{"formula": "monoclinic C5H5FAtN", "sg": "P2_1/m, #11", "xc": "rVV10", "remark": "without LO-TO splitting", "top zone-centre optical mode [cm-1]": 3165}
{"formula": "monoclinic PdNi3PtZr", "sg": "Cm, #8", "case": "Cm order with 42% unlike pairs", "xc": "GGA-PBEsol", "volume [Å3/atom]": 13.4}
{"formula": "SrVF6", "sg": "R-3m", "case": "spins alternating (10-10) planes", "xc": "GGA-PBEsol", "highest spin magnetic moment among all atomic sites [Bohr magnetons]": 0.930, "energy relative to the ferromagnetically initialized configuration [meV per V atom]": 5.90}
{"formula": "Ti2NbCo8Al", "sg": "Fmmm", "case": "+2% biaxial strain in the (001) plane, other dimensions held", "xc": "HSE", "theoretical electronic band gap [eV]": 0.00}
{"formula": "hexagonal MoV2Te6", "sg": "P-6m2, #187", "xc": "r2SCAN+rVV10", "highest spin magnetic moment among all atomic sites [Bohr magnetons]": 1.224}
{"formula": "C2H8N2", "sg": "P21/c", "case": "at 4 GPa", "xc": "HSE06+D3", "theoretical smallest direct gap [eV]": 6.235}
{"formula": "NbWPtCu", "sg": "Pmm2", "xc": "PET-OMat-S (machine-learned potential)", "remark": "without LO-TO splitting", "top zone-centre optical mode [cm-1]": 233}
{"formula": "monoclinic Hg3CdZnS2Te3", "sg": "Pm, #6", "case": "+1% biaxial strain in the (001) plane, other dimensions held", "xc": "r²SCAN", "average nearest-neighbor distance [Å]": 2.628, "minimum first-shell coordination distance d_min of S [Å]": 2.327, "distance from S to its farthest first-shell neighbor [Å]": 2.748}
{"formula": "cubic In2AgSc", "sg": "Fm-3m, #225", "xc": "r²SCAN", "K_0 [GPa]": 70}
{"formula": "Co2Au5Si", "sg": "Pbam", "xc": "GGA-PBEsol", "magnetization M [μ_B/atom]": 0.23}
{"formula": "tetragonal ZnPt2Sc", "sg": "P4/mmm, #123", "xc": "MACE-MPA-0 (machine-learned potential)", "lowest ω_opt(Γ) (< 0 if imaginary) [cm-1]": 87.14}
{"formula": "rhombohedral Co3MnY2", "sg": "R-3m, #166", "xc": "GGA-PBEsol", "crystallographic density D_x [g/cm3]": 7.691, "average nearest-neighbor distance [Å]": 2.580, "lattice constant a [Å]": 5.110, "unit cell dimension c [Å]": 11.73, "average of the 6 shortest interatomic distances from the Mn site [Å]": 2.449}